Within HISS, near-interfacial nitrogen vacancy in the Si3N4/Si(001) system (3-coordinated site (all Si) in amorphous Si3N4, 0.2 Å away from interface 2) (remark: one site in one model; a metastable level in HSE06; a nearby site is lower; a lower state of another sort isn't counted; the same calculation in HSE06 missed its lab check) is found to have a transition level above valence band of Si (+2/+1) of 0.21 eV.

cubic Ag3Pt in #221 (no grain boundaries, completely diffuse surface scattering, orientation average) was studied in RPBE + a Boltzmann size-effect model (remark: not checked against measurements; its bulk resistivity comes from a calculation that missed its lab check), where its square-wire resistivity at 295 K (5 nm wide) equals 25.2 μΩ cm, its square-wire resistivity at 295 K (10 nm wide) equals 14.3 μΩ cm, its square-wire resistivity at 295 K (20 nm wide) equals 8.74 μΩ cm and its square-wire resistivity at 295 K (50 nm wide) equals 5.31 μΩ cm.